First-principles data

The (112̄1) surface plane of LaNiZn in P6̄2m (terminated by 2 Ni, with 2 La beneath) was studied in r²SCAN, where its E_vac − E_F equals 2.85 eV.

The (111) surface plane of CsCl-type TaRu (Ta-terminated, with Ru beneath) was studied in r²SCAN, where its E_vac − E_F equals 3.00 eV.

Within r²SCAN, the (011̄2) surface plane of Y₂Zr₃Zn₂ in R3m (Y-terminated, with Zr beneath) is found to have an E_vac − E_F of 3.19 eV.

Within r²SCAN, the (101̄0) surface plane of LaMg₄Cu in P6̄2m (Cu-terminated, with Mg beneath) is found to have an E_vac − E_F of 3.41 eV.

The (101̄0) surface plane of LaPtIn in P6̄2m (terminated by a half-occupied layer of LaPtIn, with In beneath) was studied in r²SCAN, where its E_vac − E_F equals 3.51 eV.

Within r²SCAN, the (001) surface of NiCu3 in Pmmm (ending in half a plane of Cu over Cu and Ni) is found to have an E_vac − E_F of 4.34 eV.

The (100) surface of AgMn4O8 in I4/m (ending in half a plane of Ag over O) was studied in r²SCAN, where its E_vac − E_F equals 5.11 eV.

The (010) surface plane of Au₄Ga in Cmmm (terminated by 2 Au, with Ga beneath) was studied in r²SCAN, where its E_vac − E_F equals 4.81 eV.

The (110) surface plane of Ti₆Ga₂O in Fm3̄m (terminated by 2 Ti, with Ti₂Ga₂O beneath) was studied in r²SCAN, where its E_vac − E_F equals 3.50 eV.

Within r²SCAN, the (101̄0) surface plane of Zr₆CN in P3̄1c (terminated by a half-occupied layer of Zr₄N₂, with Zr₄C beneath) is found to have an E_vac − E_F of 3.22 eV.

Within r²SCAN, the (010) surface of La2Cu3Ga in Fmmm (ending in LaCu2 over LaCuGa) is found to have an E_vac − E_F of 3.24 eV.

Within r²SCAN, the (111) surface plane of C15 NbCr₂ (terminated by a half-occupied layer of Cr, with Nb beneath) is found to have an E_vac − E_F of 3.27 eV.

The (110) surface of Sc2TiRh5B2 in P4/mbm (ending in Sc (out of ScRh2) over 2 Rh, Sc2Rh2B2, 2 Rh, B, ScRh2 and 2 Ti) was studied in r²SCAN, where its E_vac − E_F equals 4.38 eV.

Within r²SCAN, the (100) surface plane of MnN in F4̄3m (Mn-terminated, with N beneath) is found to have an E_vac − E_F of 3.29 eV.

Within r²SCAN, the (112) surface plane of D022 NbAl₃ (NbAl₃-terminated, with NbAl₃ beneath) is found to have an E_vac − E_F of 4.30 eV.

The (111) surface plane of ScRhAu₂ in P4/mmm (ScRhAu₂-terminated, with ScRhAu₂ beneath) was studied in r²SCAN, where its E_vac − E_F equals 4.74 eV.

Within r²SCAN, the (101̄0) surface plane of YPt₂Sn in P6₃/mmc (terminated by 2 Sn, with YPt₂ beneath) is found to have an E_vac − E_F of 4.42 eV.

Within r²SCAN, the (10-10) surface of MnCo3 in P-6m2 (ending in MnCo over 2 Co) is found to have an E_vac − E_F of 4.28 eV.

Within r²SCAN, the (010) surface plane of HoNiAl₂ in Cmcm (Ho-terminated, with 2 Al beneath) is found to have an E_vac − E_F of 2.77 eV.

Within r²SCAN, the (001) surface plane of TmZnSn₂ in P4/nmm (terminated by a half-occupied layer of Sn, with Tm beneath) is found to have an E_vac − E_F of 4.23 eV.

The (101̄1) surface plane of MnFeGe in P3̄m1 (Ge-terminated, with Fe beneath) was studied in r²SCAN, where its E_vac − E_F equals 4.83 eV.

Within r²SCAN, the (0001) surface plane of DyAu₃Al₇ in R3̄c (Dy-terminated, with 3 Al beneath) is found to have an E_vac − E_F of 3.63 eV.

The (100) surface of Sc2FeZnC in P4/mmm (ending in ScFeC over ScZn) was studied in r²SCAN, where its E_vac − E_F equals 3.49 eV.

Within r²SCAN, the (312̄) surface plane of NiGe in C2/m (terminated by 2 Ge, with Ni beneath) is found to have an E_vac − E_F of 4.85 eV.

The (110) surface plane of La₅RuTe₂ in Pbam (terminated by a half-occupied layer of Te, with 2 La beneath) was studied in r²SCAN+rVV10, where its E_vac − E_F equals 2.90 eV.

Within r²SCAN, the (0001) surface of YRu3B2 in P6/mmm (ending in half a plane of YB2 over 3 Ru) is found to have an E_vac − E_F of 3.54 eV.

Within r²SCAN, the (110) surface plane of Yb₂MgSi₂ in P4/mbm (terminated by a half-occupied layer of Mg, with Yb beneath) is found to have an E_vac − E_F of 3.46 eV.

The (001) surface plane of Sc₆C₂NS₃ in C2/m (terminated by a half-occupied layer of S, with 3 Sc beneath) was studied in r²SCAN, where its E_vac − E_F equals 5.16 eV.

Within r²SCAN, the (100) surface of RuIrPdPt in P4mm (ending in RuPd over IrPt) is found to have an E_vac − E_F of 4.54 eV.

Within r²SCAN, the (001) surface plane of double perovskite Sr₂NiReO₆ (terminated by a half-occupied layer of Sr₂O₂, with NiReO₄ beneath) is found to have an E_vac − E_F of 2.42 eV.

The (011̄1) surface plane of Pd₂In₃ in P3̄m1 (In-terminated, with Pd beneath) was studied in r²SCAN, where its E_vac − E_F equals 4.21 eV.

The (001) surface plane of Ni₂Pt₃Zn in P4/mmm (terminated by a half-occupied layer of Zn, with Pt beneath) was studied in r²SCAN, where its E_vac − E_F equals 4.11 eV.